compound  symmetry  system  method  remark  result
KNaTl2Cl8  #82  -3% [100] uniaxial strain, lateral dimensions fixed  r2SCAN  -  mean NN distance 2.548 Å; minimum first-shell coordination distance d_min of K 3.050 Å; longest K bond length in the first coordination shell 3.228 Å
A15 V3Sn  -  -3.6% [111] uniaxial strain, lateral dimensions fixed  r2SCAN  -  mean NN distance 2.511 Å; minimum first-shell coordination distance d_min of V 2.440 Å; longest V bond length in the first coordination shell 3.099 Å
RbAlP  #12  +1.6% [010] uniaxial strain, lateral dimensions fixed  HSE06  -  mean NN distance 2.703 Å; minimum first-shell coordination distance d_min of Rb 3.194 Å; longest Rb bond length in the first coordination shell 4.019 Å
SiO2  P6222  +1.6% uniaxial strain along [0001], other dimensions held  r2SCAN  -  mean NN distance 1.615 Å; minimum first-shell coordination distance d_min of O 1.615 Å; longest O bond length in the first coordination shell 1.615 Å
NbWMoS6  #156  +3% [11-20] uniaxial strain, lateral dimensions fixed  r²SCAN+D3(BJ)  -  mean NN distance 2.423 Å; minimum first-shell coordination distance d_min of S 2.410 Å; longest S bond length in the first coordination shell 2.463 Å
Sr2TaZrO6  #148  in the unit cell of Ca2TaZrO6  r2SCAN  -  mean NN distance 2.097 Å; average of the 6 shortest interatomic distances from the Sr site 2.686 Å
Y2Pd2In  #127  in the unit cell of Np2Pd2In  PBEsol  -  mean NN distance 2.810 Å; average of the 6 shortest interatomic distances from the Y site 2.922 Å
Co3AgCu4  #8  [100]–[010] shear strain: +3.38%  r2SCAN  -  mean NN distance 2.447 Å; minimum first-shell coordination distance d_min of Co 2.349 Å; longest Co bond length in the first coordination shell 2.789 Å
Ca2SnMg2Se5  #107  in the unit cell of Pb2SnMg2Se5  r2SCAN  -  mean NN distance 2.801 Å; average of the 6 shortest interatomic distances from the Ca site 2.991 Å
FeCoPtMn5  #25  in the unit cell of FeCoPtNi5  PBEsol  doubtful  mean NN distance 2.444 Å; average of the 12 shortest interatomic distances from the Mn site 2.511 Å
Ru2V2CN3  #65  in the unit cell of Ti2V2CN3  r2SCAN  -  mean NN distance 2.074 Å; average of the 6 shortest interatomic distances from the Ru site 2.097 Å
Zr3Ta3In2  #107  in the unit cell of Ta3Nb3In2  r2SCAN  -  mean NN distance 2.865 Å; average of the 9 shortest interatomic distances from the Zr site 2.929 Å
orthorhombic strontium tin oxide  #62  [001]–[010] shear strain: +5.4%  HSE06  -  mean NN distance 2.142 Å; minimum first-shell coordination distance d_min of Sn 2.047 Å; longest Sn bond length in the first coordination shell 2.071 Å
silicon sesquitelluride  #162  [1-100]–[11-20] shear strain: +0.75%  r²SCAN+rVV10  -  mean NN distance 2.534 Å; minimum first-shell coordination distance d_min of Si 2.286 Å; longest Si bond length in the first coordination shell 2.854 Å
KSbI4  #12  biaxially strained by +1.5% in the (100) plane, cell otherwise fixed  HSE06+D3  -  mean NN distance 3.106 Å; minimum first-shell coordination distance d_min of I 2.999 Å; longest I bond length in the first coordination shell 3.071 Å
Ti3Ru5Al2  #123  in the unit cell of Ti3Co5Al2  r2SCAN  -  mean NN distance 2.527 Å; d_avg (Ru site to first-shell neighbours) 2.627 Å